Crystal	Symmetry	Theory	Result
C14H26N4	P-1	hybrid DFT (HSE06)	calculated band gap 3.37 eV
TlAgNpS3	Cmcm	DFT (r2SCAN)	mean Bader charge (Tl) 0.66 e; mean Bader charge (Ag) 0.31 e; mean Bader charge (Np) 2.02 e; mean Bader charge (S) -1.00 e
PtCuGa4	P4/mmm	DFT (r2SCAN)	shear modulus 31.7 GPa; Young's modulus 86.7 GPa; Poisson ratio 0.37; density 8.90 g/cm³; hydrostatic bulk modulus 108 GPa; universal anisotropy index 0.55
CaMgAu	I4/mmm	DFT (r2SCAN)	field gradient Vzz (Ca) 0.27 ×10²¹ V/m²; field gradient's asymmetry (Ca) 0.00; quadrupole coupling size (Ca) 0.268 MHz; highest NQR line (Ca) 0.057 MHz; field gradient Vzz (Mg) 1.09 ×10²¹ V/m²; field gradient's asymmetry (Mg) 0.51
Na2ScGaI6	R3	r2SCAN+rVV10	nearest neighbours (Sc–I) 2.88 Å; nearest neighbours (Na–I) 3.12 Å; nearest neighbours (Ga–I) 3.15 Å
NiP2S6	C2	r2SCAN+rVV10	elastic constant (C44) 4.2 GPa; elastic constant (C55) 8.4 GPa; elastic constant (C66) 37.9 GPa; elastic constant (C15) -0.6 GPa; elastic constant (C25) -0.6 GPa; elastic constant (C35) 0.3 GPa
Ni3AgN	Pm-3m	DFT (r2SCAN)	energy of formation 0.01 eV/atom
Li3Tl3PtO8	R-3m	r2SCAN with spin–orbit coupling	valence split off energy 0.25 eV; valence spin splitting 0.00 meV; valence spin splitting coefficient α 0.00 eV Å; conduction spin splitting 0.00 meV; conduction spin splitting coefficient α 0.00 eV Å
TlSO3F	Pnma	DFT (r2SCAN)	electrons per atom (filled shells, O 2p) 4.8; band centre from the valence band top (filled shells, O 2p) -2.66 eV; electrons per atom (filled shells, F 2p) 5.5; band centre from the valence band top (filled shells, F 2p) -4.80 eV
Si2Se	Cmcm	r2SCAN+rVV10	absorption of a small sphere in water (400 to 700 nm) 3.2 μm²/μm³; absorption of a small sphere in water (700 to 1350 nm) 0.46 μm²/μm³
TmCo2Si2	I4/mmm	DFT (r2SCAN)	resistivity times mean free path along worst axis 18.5 ×10⁻¹⁶ Ω m²
Mn2AsO6	P321	r2SCAN+U	energy of formation -1.72 eV/atom